DFT results

second transition state in the aqueous oxidation of the Ga-As bond of Ga(OH)2(H2O)-AsH2 (a cluster model of GaAs) by H2O2 with H3O⁺, 3 further explicit waters, etchant at 1 mol/L, its parts already together, multistep oxidation; at this point: Ga-O forms, As-O forms, Ga-As breaks, O-O breaks and 2 H transfers by ωB97M-V/SMD//B3LYP-D4 (remark: probably too high, as this functional overestimates saddles with a long O-O bond) => Wiberg bond index of the Ga–As bond to the leaving group 0.78, IAO partial charge of the central Ga 1.09 e, leaving-arsenic IAO charge -0.04 e, Ga-O WBO (bond being formed) 0.30
transition state 1 in the aqueous-phase Ga–As scission of the GaAs model cluster Ga(OH)2(H2O)-AsH2 by HCl, 3 further explicit waters, etchant at 1 mol/L, its parts already together, a path on which the metal first binds the new group; at this point: Ga-Cl forms by ωB97M-V/SMD//B3LYP-D4 => Wiberg bond index of the Ga–As bond to the leaving group 0.99, IAO partial charge of the central Ga 1.01 e, leaving-arsenic IAO charge -0.09 e, Ga-Cl WBO (bond being formed) 0.23